First-principles data

We ran PBEsol ΔSCF on r2SCAN+rVV10 geometries on a surface Hf atom (bonded to 6 O, and to N of the adsorbate; 1.8 Å below the adsorbate-free surface's top heavy atom; one of 2 alike) beside the adsorbed product of the step O-H* + ZrCp(NMe2)3 → O-Zr(C5H5)(NMe2)2* + HNMe2 on OH-terminated m-HfO2(-111) (terminal OH: 2.3 nm⁻², bridging OH: 2.3 nm⁻²) (adsorption density 0.76 nm⁻²) (remark: its lab check passed, but had no case like this; its calibration, in a metal, may not carry over; the product may have lower forms; less sure for a transition metal in a compound) and found that its core-level Hf 4f7/2 binding energy (from the vacuum level of the adsorbate-free surface, calibrated to one measured line) is 20.96 eV.